BeO4Y2 (No. 62), temperature: 300 / r2SCAN / largest principal value of the r2SCAN BTE lattice thermal conductivity tensor at room temperature: 4.74 W m-1 K-1 / r2SCAN-BTE orientationally averaged lattice thermal conductivity at room temperature in the isotopically pure limit: 3.64 W m-1 K-1 / 4-phonon to total scattering rate ratio for heat-carrying modes (phonon BTE, r2SCAN, 300 K): 15 % / Λ50 at room temperature (phonon BTE, r2SCAN): 22.7 nm
F5Hg2OTa (No. 1) / r2SCAN+rVV10 / ρ_calc: 7.73 g cm⁻³ / E_compound − E_competing phases: -20 meV/atom
WC-type CMo / r2SCANh / average volume per atom: 10.2 Å3/atom
Ba2CaLaSb3 (P3c1), temperature: 600 / Boltzmann equation in r2SCAN+rVV10 / κl,avg (600 K, phonon BTE, r2SCAN): 0.46 W m-1 K-1 / lowest principal lattice thermal conductivity at 600 K from the phonon Boltzmann equation with r2SCAN force constants: 0.39 W m-1 K-1 / ratio of maximum to minimum directional lattice thermal conductivity at 600 K from the Boltzmann transport equation with the r2SCAN functional: 1.48 / r2SCAN BTE mode-averaged phonon linewidth normalized by frequency at 600 K: 4.7 % / ratio of coherence conductivity κc to total lattice thermal conductivity κL at 600 K (BTE with the r2SCAN functional): 53 %